Relaxed structures from a DFT study of these cases:
- the sublimation Mn2(C8H20O4Sb)4(s) → Mn2(C8H20O4Sb)4(g); molecular crystal
- the sublimation 1/2 Mn2(C8H20O4Sb)4(s) → MnC16H40O8Sb2(g); molecular crystal
- solid Mn2(C8H20O4Sb)4; molecular crystal
- gaseous Mn2(C8H20O4Sb)4
- gaseous MnC16H40O8Sb2, the monomer of Mn2(C8H20O4Sb)4

They can include metastable forms, forms that only their symmetry keeps from distorting, and reference structures, such as a clean host or a free molecule. Many lattices were held, and may come from another functional.

The crystal (Mn2(C8H20O4Sb)4), relaxed in rev-vdW-DF2 with the lattice free:
{"group": "P-1", "cell": {"a": 9.087, "b": 12.276, "c": 12.675, "alpha": 62.92, "beta": 78.91, "gamma": 87.26}, "sites": [["C", "2i", 0.0171, 0.3843, 0.4414], ["C", "2i", 0.0261, 0.0222, 0.3364], ["C", "2i", 0.0666, 0.2939, 0.3912], ["C", "2i", 0.1521, 0.6307, 0.0518], ["C", "2i", 0.1568, 0.8458, 0.1729], ["C", "2i", 0.1897, 0.0126, 0.3492], ["C", "2i", 0.2755, 0.3881, 0.9108], ["C", "2i", 0.2871, 0.2499, 0.9729], ["C", "2i", 0.3069, 0.9116, 0.101], ["C", "2i", 0.3193, 0.6256, 0.0539], ["C", "2i", 0.3662, 0.9861, 0.7729], ["C", "2i", 0.3693, 0.7211, 0.6559], ["C", "2i", 0.381, 0.0232, 0.6394], ["C", "2i", 0.4024, 0.5943, 0.3811], ["C", "2i", 0.4705, 0.3023, 0.3237], ["C", "2i", 0.4944, 0.7023, 0.3667], ["H", "2i", 0.0182, 0.0643, 0.6556], ["H", "2i", 0.035, 0.5371, 0.6238], ["H", "2i", 0.0425, 0.9607, 0.5915], ["H", "2i", 0.0664, 0.6602, 0.4741], ["H", "2i", 0.0858, 0.6227, 0.1387], ["H", "2i", 0.1133, 0.4196, 0.4603], ["H", "2i", 0.1159, 0.5494, 0.0447], ["H", "2i", 0.125, 0.218, 0.4549], ["H", "2i", 0.1346, 0.8445, 0.2625], ["H", "2i", 0.1515, 0.3408, 0.3062], ["H", "2i", 0.1596, 0.4135, 0.9318], ["H", "2i", 0.1597, 0.7491, 0.1898], ["H", "2i", 0.2013, 0.9322, 0.4347], ["H", "2i", 0.2299, 0.0955, 0.3501], ["H", "2i", 0.2594, 0.2139, 0.072], ["H", "2i", 0.2616, 0.0023, 0.274], ["H", "2i", 0.2897, 0.9798, 0.624], ["H", "2i", 0.3083, 0.0069, 0.0867], ["H", "2i", 0.3101, 0.4254, 0.8121], ["H", "2i", 0.3214, 0.6445, 0.6478], ["H", "2i", 0.3298, 0.5507, 0.4715], ["H", "2i", 0.3304, 0.6247, 0.313], ["H", "2i", 0.3305, 0.914, 0.0115], ["H", "2i", 0.3433, 0.5391, 0.1289], ["H", "2i", 0.3496, 0.4317, 0.9416], ["H", "2i", 0.3583, 0.702, 0.0661], ["H", "2i", 0.3627, 0.8854, 0.8244], ["H", "2i", 0.3655, 0.8044, 0.5703], ["H", "2i", 0.3793, 0.1234, 0.5858], ["H", "2i", 0.3831, 0.632, 0.9679], ["H", "2i", 0.3977, 0.864, 0.1492], ["H", "2i", 0.3979, 0.3129, 0.3985], ["H", "2i", 0.4014, 0.2241, 0.948], ["H", "2i", 0.4186, 0.769, 0.383], ["H", "2i", 0.4234, 0.2255, 0.3163], ["H", "2i", 0.4346, 0.3303, 0.5632], ["H", "2i", 0.4605, 0.0253, 0.7899], ["H", "2i", 0.4674, 0.3864, 0.2393], ["H", "2i", 0.4763, 0.5252, 0.3695], ["H", "2i", 0.4886, 0.9937, 0.6056], ["Mn", "2i", 0.0306, 0.9057, 0.9339], ["O", "2i", 0.0063, 0.1178, 0.2206], ["O", "2i", 0.0341, 0.9024, 0.1113], ["O", "2i", 0.0584, 0.7553, 0.6279], ["O", "2i", 0.1168, 0.7394, 0.9544], ["O", "2i", 0.1804, 0.188, 0.9444], ["O", "2i", 0.2263, 0.0245, 0.8205], ["O", "2i", 0.2851, 0.7361, 0.7557], ["O", "2i", 0.4167, 0.2385, 0.7518], ["Sb", "2i", 0.0626, 0.7089, 0.8063], ["Sb", "2i", 0.1914, 0.2046, 0.7758]]}

A free molecule (32 C, 80 H, 2 Mn, 16 O and 4 Sb atoms), relaxed in rev-vdW-DF2:
134
pbc="F F F"
H -4.085 5.188 6.983
H -5.369 4.787 5.805
H -4.116 5.981 5.38
H -6.697 5.553 0.519
H -5.709 4.479 -0.51
H -5.078 6.074 -0.029
H 4.085 -5.188 -6.983
H 5.369 -4.787 -5.805
H 4.116 -5.981 -5.38
H 6.697 -5.553 -0.519
H 5.709 -4.479 0.51
H 5.078 -6.074 0.029
H 6.661 2.759 3.19
H 5.39 1.947 4.148
H 5.003 3.42 3.221
H -6.661 -2.759 -3.19
H -5.39 -1.947 -4.148
H -5.003 -3.42 -3.221
H -0.656 5.888 -1.475
H -1.242 4.248 -1.868
H -2.214 5.299 -0.809
H -1.977 1.359 5.228
H -1.242 -0.018 4.368
H -2.832 -0.204 5.158
H 0.656 -5.888 1.475
H 1.242 -4.248 1.868
H 2.214 -5.299 0.809
H 1.977 -1.359 -5.228
H 1.242 0.018 -4.368
H 2.832 0.204 -5.158
H 1.741 3.871 4.222
H 0.883 4.137 2.68
H 2.621 3.711 2.685
H -5.71 1.921 -0.213
H -4.669 1.559 1.185
H -5.261 0.234 0.132
H 5.71 -1.921 0.213
H 4.669 -1.559 -1.185
H 5.261 -0.234 -0.132
H -1.741 -3.871 -4.222
H -0.883 -4.137 -2.68
H -2.621 -3.711 -2.685
H -0.454 2.245 -3.689
H -1.396 1.952 -2.2
H -0.687 0.581 -3.076
H 0.454 -2.245 3.689
H 1.396 -1.952 2.2
H 0.687 -0.581 3.076
H -3.599 2.988 5.923
H -2.367 4.183 5.454
H -5.67 3.749 1.918
H -5.02 5.331 2.378
H 3.599 -2.988 -5.923
H 2.367 -4.183 -5.454
H 5.67 -3.749 -1.918
H 5.02 -5.331 -2.378
H 5.881 0.729 1.99
H 5.431 2.189 1.075
H -5.881 -0.729 -1.99
H -5.431 -2.189 -1.075
H -0.381 5.276 0.91
H 0.572 4.17 -0.095
H -3.839 1.447 3.562
H -3.146 0.059 2.678
H 0.381 -5.276 -0.91
H -0.572 -4.17 0.095
H 3.146 -0.059 -2.678
H 3.839 -1.447 -3.562
H 2.075 1.455 3.637
H 0.332 1.879 3.647
H -3.303 2.483 -0.657
H -3.891 1.202 -1.781
H 3.303 -2.483 0.657
H 3.891 -1.202 1.781
H -2.075 -1.455 -3.637
H -0.332 -1.879 -3.647
H 0.9 2.836 -1.699
H 1.627 1.483 -2.587
H -0.9 -2.836 1.699
H -1.627 -1.483 2.587
O -3.78 3.678 3.978
O -3.74 4.128 1.218
O 3.78 -3.678 -3.978
O 3.74 -4.128 -1.218
O 3.868 1.213 2.095
O -3.868 -1.213 -2.095
O -1.154 3.355 0.722
O -2.067 1.804 2.527
O 1.154 -3.355 -0.722
O 2.067 -1.804 -2.527
O 1.112 1.569 1.788
O -2.569 0.609 -0.28
O 2.569 -0.609 0.28
O -1.112 -1.569 -1.788
C -4.303 5.036 5.914
C -5.671 5.211 0.311
C 4.303 -5.036 -5.914
C 5.671 -5.211 -0.311
C 5.593 2.491 3.213
C -5.593 -2.491 -3.213
C -1.187 5.008 -1.075
C -2.193 0.49 4.587
C 1.187 -5.008 1.075
C 2.193 -0.49 -4.587
C 1.653 3.53 3.178
C -4.894 1.274 0.148
C 4.894 -1.274 -0.148
C -1.653 -3.53 -3.178
C -0.521 1.625 -2.779
C 0.521 -1.625 2.779
C -3.444 3.918 5.337
C -5.055 4.594 1.556
C 3.444 -3.918 -5.337
C 5.055 -4.594 -1.556
C 5.23 1.626 2.015
C -5.23 -1.626 -2.015
C -0.47 4.463 0.154
C -2.897 0.93 3.313
C 0.47 -4.463 -0.154
C 2.897 -0.93 -3.313
C 1.297 2.054 3.141
C -3.668 1.447 -0.73
C 3.668 -1.447 0.73
C -1.297 -2.054 -3.141
C 0.755 1.772 -1.97
C -0.755 -1.772 1.97
O 0.739 0.972 -0.766
O -0.739 -0.972 0.766
Sb -2.293 3.884 2.566
Sb 2.293 -3.884 -2.566
Sb 2.656 1.42 0.469
Sb -2.656 -1.42 -0.469
Mn -0.826 1.303 0.79
Mn 0.826 -1.303 -0.79

A free molecule (32 C, 80 H, 2 Mn, 16 O and 4 Sb atoms), relaxed in rev-vdW-DF2:
134
pbc="F F F"
H -6.393 5.447 4.752
H -5.238 4.695 5.891
H -6.453 3.687 5.063
H -6.126 0.33 6.624
H -5.892 -0.814 5.268
H -6.333 0.886 4.943
H 6.244 -5.344 -5.065
H 5.495 -4.151 -6.167
H 6.633 -3.605 -4.909
H 5.11 1.208 -6.885
H 3.965 1.919 -5.712
H 5.658 1.632 -5.238
H -2.676 2.94 -6.686
H -1.032 2.724 -6.02
H -2.117 3.958 -5.328
H 2.018 -4.479 5.191
H 2.619 -3.604 6.63
H 0.99 -3.256 5.981
H -4.892 -1.951 2.409
H -5.34 -2.584 0.794
H -3.667 -2.756 1.398
H -1.88 4.621 3.165
H -0.426 4.218 2.206
H -0.284 4.529 3.958
H 4.893 2.015 -2.287
H 5.476 2.613 -0.699
H 3.741 2.698 -1.114
H 0.571 -4.755 -3.454
H 2.19 -4.658 -2.714
H 0.746 -4.224 -1.76
H -4.487 3.636 -1.124
H -4.528 1.993 -0.43
H -4.174 2.229 -2.169
H -1.451 -1.564 5.703
H -1.277 0.065 5.01
H 0.176 -0.95 5.321
H 1.485 1.229 -5.629
H 1.448 -0.341 -4.792
H -0.082 0.517 -5.176
H 4.596 -3.793 1.064
H 4.597 -2.105 0.483
H 4.258 -2.468 2.202
H -2.942 -2.492 -1.415
H -2.135 -4.025 -1.012
H -1.501 -3.013 -2.331
H 1.548 4.073 0.083
H 1.292 2.707 -1.042
H -0.025 3.232 0.03
H -4.164 5.213 3.664
H -5.36 4.173 2.855
H -3.683 -0.042 6.228
H -4.12 1.647 5.84
H 3.892 -4.913 -4.367
H 5.02 -4.321 -3.126
H 3.63 -0.584 -5.961
H 5.305 -0.852 -5.453
H -2.584 0.915 -5.216
H -3.683 2.15 -4.553
H 2.631 -1.463 5.333
H 3.671 -2.69 4.568
H -5.105 -0.113 0.709
H -3.849 -0.867 -0.29
H -1.676 2.499 4.441
H -0.202 2.059 3.544
H 5.398 0.126 -0.712
H 4.221 0.756 0.453
H 0.344 -2.251 -3.307
H 1.787 -2.725 -4.248
H -2.028 3.384 -1.592
H -2.386 3.197 0.155
H -2.065 -1.519 3.279
H -0.63 -2.577 3.557
H 2.104 1.45 -3.212
H 0.59 2.361 -3.578
H 2.127 -3.616 1.554
H 2.482 -3.311 -0.178
H -0.122 -2.86 -0.202
H -1.555 -2.312 0.678
H 2.657 2.054 0.984
H 1.316 2.543 2.038
O -3.964 3.195 4.089
O -3.711 0.364 4.233
O 4.087 -2.854 -4.313
O 4.024 -0.069 -3.977
O -1.855 1.994 -3.561
O 1.854 -2.364 3.595
O -3.184 -0.07 1.505
O -1.932 1.978 2.433
O 3.409 -0.004 -1.301
O 2.132 -1.948 -2.345
O -1.886 1.459 -0.788
O -0.301 -0.749 2.602
O 0.4 0.606 -2.46
O 1.954 -1.649 0.876
C -5.78 4.551 4.944
C -5.739 0.226 5.597
C 5.83 -4.324 -5.133
C 4.817 1.23 -5.823
C -2.078 2.947 -5.761
C 2.025 -3.507 5.707
C -4.543 -2.089 1.374
C -0.922 4.081 3.178
C 4.653 2.091 -1.216
C 1.202 -4.175 -2.76
C -4.017 2.639 -1.159
C -0.874 -0.957 4.986
C 0.965 0.643 -4.853
C 4.104 -2.812 1.167
C -1.961 -2.984 -1.331
C 1.062 3.091 -0.037
C -4.795 4.311 3.807
C -4.264 0.597 5.537
C 4.665 -4.143 -4.168
C 4.447 -0.164 -5.345
C -2.615 1.931 -4.765
C 2.615 -2.439 4.799
C -4.186 -0.741 0.759
C -1.159 2.611 3.475
C 4.446 0.699 -0.632
C 1.335 -2.739 -3.243
C -2.535 2.754 -0.845
C -1.01 -1.544 3.593
C 1.05 1.362 -3.519
C 2.624 -2.933 0.848
C -1.065 -2.294 -0.314
C 1.556 2.138 1.037
O -0.732 -0.925 -0.636
O 0.972 0.825 0.899
Sb -3.962 1.644 2.725
Sb 4.158 -1.585 -2.69
Sb -1.615 0.303 -2.442
Sb 1.726 -0.589 2.601
Mn -1.224 0.451 1.043
Mn 1.435 -0.451 -0.887

A free molecule (16 C, 40 H, 1 Mn, 8 O and 2 Sb atoms, net moment 5 μB), relaxed in rev-vdW-DF2:
67
pbc="F F F"
H 3.213 -4.928 5.253
H 2.986 -3.177 5.528
H 4.18 -3.74 4.331
H 3.988 1.879 3.111
H 3.017 2.062 1.624
H 4.579 1.205 1.565
H -3.56 6.09 -0.461
H -2.127 5.866 -1.506
H -3.68 5.118 -1.956
H -1.694 3.57 -5.287
H -2.512 1.982 -5.261
H -2.88 3.207 -4.01
H 3.07 0.564 -2.889
H 1.339 0.557 -2.45
H 2.585 0.743 -1.176
H -0.778 -4.494 2.263
H -2.113 -3.798 1.302
H -2.184 -3.765 3.086
H 0.106 2.521 2.61
H -0.603 0.882 2.608
H -1.579 2.282 2.076
H -2.388 -2.691 -4.353
H -1.311 -1.323 -3.93
H -1.183 -2.882 -3.055
H 1.13 -4.155 4.123
H 2.33 -4.679 2.919
H 2.085 0.242 3.113
H 3.643 -0.602 3.062
H -2.03 4.403 0.552
H -3.561 3.637 0.067
H -0.555 3.008 -3.11
H -0.149 1.823 -4.385
H 3.407 -1.576 -1.607
H 2.21 -1.78 -2.909
H -0.199 -2.199 3.13
H -1.553 -1.503 2.193
H 0.929 1.187 0.643
H -0.042 2.594 0.095
H -3.603 -0.969 -2.997
H -3.5 -2.511 -2.113
O 2.051 -2.6 3.104
O 2.589 -0.536 1.242
O -1.894 3.239 -1.157
O -1.413 1.099 -2.968
O 1.435 -1.727 -0.993
O 0.028 -2.177 1.065
O -0.934 0.717 -0.069
O -2.275 -1.006 -1.403
C 3.188 -3.941 4.763
C 3.682 1.381 2.178
C -3.027 5.375 -1.108
C -2.08 2.774 -4.631
C 2.345 0.241 -2.124
C -1.513 -3.674 2.217
C -0.57 1.84 2.066
C -1.884 -2.169 -3.523
C 2.116 -3.899 3.685
C 2.981 0.069 2.488
C -2.642 4.125 -0.33
C -0.968 2.216 -3.756
C 2.397 -1.269 -1.945
C -0.816 -2.325 2.226
C -0.076 1.639 0.644
C -2.898 -1.669 -2.505
Mn -0.443 -1.207 -0.718
Sb 2.105 -2.455 1.061
Sb -2.501 1.292 -1.308

A free molecule (16 C, 40 H, 1 Mn, 8 O and 2 Sb atoms, net moment 5 μB), relaxed in rev-vdW-DF2:
67
pbc="F F F"
H -4.436 -1.207 5.682
H -4.264 0.156 4.538
H -2.855 -0.398 5.479
H -0.456 3.322 2.25
H 0.183 2.44 0.838
H 1.016 2.324 2.413
H 1.958 5.619 -3.509
H 1.889 5.219 -1.768
H 2.893 4.238 -2.866
H 4.789 2.198 -0.478
H 4.584 0.51 -1.031
H 4.022 1.863 -2.051
H 3.463 -1.608 0.034
H 4.457 -2.073 1.444
H 3.459 -3.299 0.608
H -4.433 -3.386 -0.131
H -3.459 -3.66 1.336
H -2.86 -4.23 -0.248
H -3.198 0.798 -2.754
H -2.169 2.166 -3.265
H -3.554 2.455 -2.184
H 2.263 -4.225 -2.715
H 1.368 -3.671 -1.27
H 0.502 -3.93 -2.809
H -4.328 -2.073 3.345
H -2.897 -2.594 4.264
H -1.832 1.268 1.843
H -0.988 1.158 3.396
H -0.184 4.45 -2.993
H 0.829 3.447 -4.057
H 2.282 2.452 -0.341
H 2.853 1.125 0.712
H 2.391 -0.873 2.191
H 2.387 -2.564 2.761
H -3.239 -1.281 0.577
H -2.669 -1.835 -1.03
H -2.441 1.137 -0.367
H -1.377 2.472 -0.908
H 2.666 -1.787 -2.322
H 1.79 -2.042 -3.857
O -2.591 -1.06 2.857
O -0.172 -0.01 1.866
O 0.704 2.841 -2.047
O 1.897 0.5 -0.983
O 1.091 -2.167 1.187
O -1.336 -2.148 0.48
O -0.848 0.534 -1.487
O 0.629 -1.303 -2.301
C -3.762 -0.732 4.951
C 0.03 2.388 1.927
C 1.945 4.791 -2.781
C 4.117 1.507 -1.012
C 3.498 -2.247 0.931
C -3.404 -3.42 0.261
C -2.746 1.746 -2.425
C 1.444 -3.576 -2.365
C -3.404 -1.7 3.832
C -0.833 1.198 2.303
C 0.76 3.869 -3.028
C 2.757 1.458 -0.336
C 2.331 -1.929 1.853
C -2.708 -2.088 0.044
C -1.852 1.526 -1.216
C 1.703 -2.129 -2.755
Mn 0.312 -0.932 -0.272
Sb -0.755 -1.878 2.435
Sb 0.787 0.881 -2.673

A free molecule (16 C, 40 H, 1 Mn, 8 O and 2 Sb atoms, net moment 5 μB), relaxed in rev-vdW-DF2:
67
pbc="F F F"
H 1.86 4.556 4.8
H 2.241 4.509 3.055
H 2.845 3.223 4.132
H 4.85 1.533 1.24
H 4.444 -0.183 1.537
H 3.811 1.093 2.618
H 4.375 -2.459 -1.387
H 3.229 -2.105 -0.062
H 3.072 -3.619 -0.997
H -3.506 -3.924 0.246
H -2.32 -2.782 0.948
H -3.746 -2.16 0.072
H 0.763 -3.996 0.441
H 1.359 -4.932 1.84
H -0.354 -4.427 1.769
H -3.213 2.908 1.611
H -2.27 2.163 2.926
H -3.418 1.171 1.983
H -1.31 2.85 -2.494
H -0.759 2.08 -4.003
H 0.139 3.472 -3.334
H -4.971 1.585 -3.211
H -3.505 1.938 -4.17
H -4.606 0.633 -4.679
H -0.131 3.771 3.522
H 0.49 2.468 4.562
H 3.078 0.767 -0.36
H 2.425 2.015 0.749
H 2.689 -0.775 -2.119
H 2.522 -2.281 -3.057
H -2.881 -3.133 -2.068
H -1.465 -3.806 -1.201
H 2.078 -2.548 2.021
H 0.951 -2.964 3.342
H -0.837 2.462 0.886
H -1.998 1.501 -0.082
H 0.791 2.112 -1.33
H 1.366 1.346 -2.829
H -2.928 0.642 -2.088
H -4.049 -0.648 -2.578
O 0.883 2.281 2.504
O 1.806 0.04 1.063
O 1.038 -1.972 -1.641
O -1.532 -1.72 -1.345
O 0.138 -1.784 1.84
O -0.947 0.408 1.277
O -0.26 0.441 -1.852
O -2.356 -0.463 -3.769
C 1.993 3.892 3.931
C 4.055 0.846 1.573
C 3.325 -2.55 -1.065
C -2.992 -2.962 0.094
C 0.677 -4.123 1.532
C -2.686 1.991 1.92
C -0.42 2.559 -3.072
C -4.161 1.133 -3.806
C 0.729 3.086 3.666
C 2.825 0.989 0.693
C 2.396 -1.846 -2.044
C -2.206 -2.983 -1.204
C 1.027 -2.825 2.244
C -1.585 1.652 0.93
C 0.456 1.619 -2.259
C -3.374 0.139 -2.967
Mn 0.109 -0.999 -0.081
Sb 0.545 0.258 2.669
Sb -0.595 -1.165 -3.077
